Computed values

According to harmonic transition-state theory on r2SCAN+rVV10//rev-vdW-DF2, the reaction Ru(Me-amd)* + O* → Ru* + CH3NC(CH3)(O)NCH3* on Ru(10-15) (Me-amd: N,N'-dimethylacetamidinate) (remark: the same calculation in rev-vdW-DF2 missed its lab check on barriers; the saddle has no imaginary mode on a rigid slab; the saddle is only one stage's, and another may be higher; the barrier may be too low, as DFT didn't follow the whole path; DFT didn't follow the whole path) has a log10 of the forward rate constant in s⁻¹ (200 °C, per site at unit coverages) of -16.4, a log10 of the forward rate constant in s⁻¹ (300 °C, per site at unit coverages) of -11.5, a log10 of the forward rate constant in s⁻¹ (400 °C, per site at unit coverages) of -8.0 and a log10 of the backward rate constant in s⁻¹ (300 °C, per site at unit coverages) of 0.7.
At the one-shot HSE06 on r2SCAN+rVV10 orbitals and geometries level, an unsupported (101) slab of rutile GeO2 (space group P42/mnm) containing 6 cation layers (2 adsorbed HCl per face in a 2×1 cell (46 Å²)) (remark: not checked against measurements; sensitive to the arrangement of H; the k-mesh can miss a band edge) shows an ionisation energy (mean of both faces) of 8.93 eV, an electron affinity (mean of both faces) of 5.28 eV and a calculated band gap (counting any surface states) of 3.66 eV.
At the PBEsol ΔSCF on r2SCAN+rVV10 geometries level, a C atom (bonded to 3 H and C) of gaseous tricarbonyl(methylcyclopentadienyl)manganese (Mn(MeCp)(CO)3) (molecule in vacuo) (remark: its lab check passed, but lacked some of these elements) shows a core-level C 1s binding energy (from the vacuum level, calibrated to one measured line) of 291.19 eV and a core-level C 1s binding-energy shift (relative to C bonded to 4 H in gaseous CH4) of 0.35 eV.
At the transition-state theory on rev-vdW-DF2//r2SCAN+rVV10 level, the reaction SnH2* → SnH* + H* (decomposition of an adsorbed fragment; the group's H moves to a surface Si atom that is bonded to its site) bridging neighbouring atoms of two dimers in one row (Si and Si) on Si(001) 2×1 surface without co-adsorbates (2.36 nm² supercell) (remark: r2SCAN+rVV10 missed its lab check on barriers; a state with two lone dangling bonds may have a lower, spin-polarized form) shows a log10 of the rate constant of crossing the barrier in s⁻¹ (400 °C) of 10.9, a log10 of the rate constant of crossing the barrier in s⁻¹ (600 °C) of 11.3, a log10 of the rate constant of crossing the barrier in s⁻¹ (800 °C) of 11.6 and a log10 of the rate constant of crossing the barrier in s⁻¹ (1000 °C) of 11.8.
According to B2GP-PLYP-D3(BJ)//ωB97X-D3(BJ), the gas-phase dissociative ionization e⁻ + GaMe3(NCMe) → GaMe2(NCMe) + CH3⁺ + 2 e⁻ (NCMe: acetonitrile) (remark: not checked against measurements) has a thermochemical threshold energy at 0 K of 13.05 eV.
According to optB88-vdW//rev-vdW-DF2, the reaction Al(dmap)* → Al* + dmap* on Ni(111) (dmap: 1-dimethylamino-2-propoxide) (remark: this method puts whole depositions too far uphill) has a reaction energy (each species adsorbed separately) of 1.18 eV.
According to r2SCAN+rVV10, the reaction SiH4(g) → SiH3* + H* (dissociative adsorption; SiH3 goes to the N atom and H to the Al atom) at two bonded surface atoms (bare Al and bare N) on clean AlN(11-20) (1.07 nm² cell) (remark: not checked against measurements) has an adsorption energy before reaction (negative if bound) of -0.89 eV and a reaction energy (from the separated reactants to the product) of -1.76 eV.
According to transition-state theory on rev-vdW-DF2//r2SCAN+rVV10, the reaction SiH4(g) → SiH3* + H* (dissociative adsorption; SiH3 goes to the As atom and H to the Ga atom) at two top atoms that surface each other across a trough (bare Ga and bare As) on clean GaAs(110) (1.35 nm² cell) (remark: r2SCAN+rVV10 missed its lab check on barriers) has a log10 of the rate of crossing the barrier in s⁻¹ (from the gas at 1 Torr, per free site, 400 °C) of -1.1, a log10 of the rate of crossing the barrier in s⁻¹ (from the gas at 1 Torr, per free site, 550 °C) of -0.5, a log10 of the rate of crossing the barrier in s⁻¹ (from the gas at 1 Torr, per free site, 700 °C) of -0.1, a log10 of the rate constant of crossing the barrier in s⁻¹ (from the adsorbed state, 400 °C) of 6.4 and a log10 of the rate constant of crossing the barrier in s⁻¹ (from the adsorbed state, 550 °C) of 7.2.
According to HSE06 hybrid DFT, O-substituted N site in an a-HfO2 stack with TiN(001) electrodes on both sides and 5.2 more O per square nanometre (at a depth of 4.3 Å into the electrode from interface 1, bonded to 6 Ti, 8.6×10¹³ cm⁻²) (remark: one site in one model; not checked against measurements) has a formation energy at the electrode's Fermi level (against O2 molecules and N2 molecules) of -1.49 eV.
At the r2SCAN+rVV10 level, a single molybdenum adatom on molybdenum (110) with tin on a quarter of the top-layer lattice sites (remark: the added element's arrangement is assumed) shows a distance to the nearest Mo atom (at the easiest hop's saddle) of 2.21 Å, a height above the clean surface's outermost atom (at the easiest hop's saddle) of 1.52 Å, a Bader charge (at the easiest hop's saddle) of 0.13 e and a magnitude of its Hirshfeld spin moment (at the easiest hop's saddle) of 2.18 μB.
At the r2SCAN+rVV10 level, one Ag atom on free-standing graphene with a divacancy (at its deepest site) (remark: the spin state depends on the k-mesh) shows a Hirshfeld moment of Ag of 0.05 μB and a net spin moment of 1 μB.
At the rev-vdW-DF2//r2SCAN+rVV10 level, the reaction O-GaMe2* + O → O-GaMe(CH2)* + OH (hydrogen abstraction by a radical; following O-H* + GaMe3 → O-GaMe2* + CH4; the grafted Ga is bonded to one O and one OH of the surface) on hydroxylated β-Ga2O3(010), with 5.8 terminal OH and 5.8 bridging OH per nm² (1.37 nm² cell) (remark: not checked against measurements; a spin crossing wasn't calculated) shows an activation barrier (from the adsorbed state) of 0.12 eV and a transition-state energy (relative to the separated reactants) of -0.56 eV.
According to HSE06 hybrid DFT, free-standing 2H-WSe2 monolayer with Ag at the W site (remark: a lower bound, as the guest's own compounds aren't counted; not checked against measurements) has a formation energy when neutral (W-rich, with Ag from fcc Ag) of 5.81 eV and a formation energy when neutral (Se-rich, with Ag from fcc Ag) of 3.86 eV.
According to ωB97M-V//PBE0-D3(BJ), the gas-phase reaction Mo(acac)3 + H2 → MoH(acac)2 + Hacac (acac: acetylacetonato) (remark: not checked against measurements; the saddle lies below the separated products; oxidative addition wasn't searched) has an activation enthalpy at 298 K (one step, from separated reactants) of 138.6 kJ/mol, a Gibbs energy of activation at 298 K and 1 bar (one step, from separated reactants) of 169 kJ/mol, a Gibbs energy of activation at 500 K and 1 bar (one step, from separated reactants) of 190 kJ/mol and a Gibbs energy of activation at 700 K and 1 bar (one step, from separated reactants) of 213 kJ/mol.
According to HSE06 hybrid DFT, an O vacancy in amorphous Ga-Zn oxide (Ga:Zn = 1:2) (mean over 7 sites with 1 Ga + 2 Zn around the O site, Fermi level at the conduction band minimum, against ½O2) (remark: a learned potential made the glass; not checked against measurements) has a formation energy (charge 0) of 3.53 eV.
At the RPBE//rev-vdW-DF2 level, an adlayer of dmap on Cu(111) (0.9 nm² cell, dmap: 1-dimethylamino-2-propoxide) (remark: not checked against measurements; the surface itself rearranges; at best metastable in rev-vdW-DF2; a forced packing, past saturation) shows a mean formation energy per adsorbate (5.5 per nm², against CH4(g), H2O(g), NH3(g) and H2(g)) of 8.54 eV.